DFT results

Crystal; Space group; Functional; Result
triclinic CoTiP₂O₈; P1, #1; r2SCAN+U; "minimum phosphorus–oxygen bond distance d_min 1.48 Å; minimum titanium–oxygen bond distance d_min 1.86 Å; minimum cobalt–oxygen bond distance d_min 1.99 Å"
PtGeS3; C2/m; r2SCAN+rVV10; "minimum germanium–sulfur bond distance d_min 2.23 Å; minimum platinum–sulfur bond distance d_min 2.32 Å"
orthorhombic CuCaO₂; Pnma, #62; r2SCAN+U; "minimum copper–oxygen bond distance d_min 1.94 Å; minimum calcium–oxygen bond distance d_min 2.36 Å"
rhombohedral Al₃Mo₂V₂; R3̄m, #166; r2SCAN; "minimum vanadium–molybdenum bond distance d_min 2.56 Å; minimum vanadium–aluminum bond distance d_min 2.63 Å"
Cs4IrO4; I4/m; r2SCAN+rVV10; "minimum iridium–oxygen bond distance d_min 1.92 Å; minimum cesium–oxygen bond distance d_min 2.85 Å"
tetragonal NpBaCsO₄; I4mm, #107; r2SCAN; "minimum neptunium–oxygen bond distance d_min 1.99 Å; minimum barium–oxygen bond distance d_min 2.81 Å; minimum cesium–oxygen bond distance d_min 2.81 Å"
CaGeCl4; C2; r2SCAN+rVV10; "minimum germanium–chlorine bond distance d_min 2.43 Å; minimum calcium–chlorine bond distance d_min 2.73 Å"
tetragonal PdTi₂Zr; P4/mmm, #123; r2SCAN; "minimum titanium–palladium bond distance d_min 2.74 Å; minimum zirconium–titanium bond distance d_min 2.97 Å"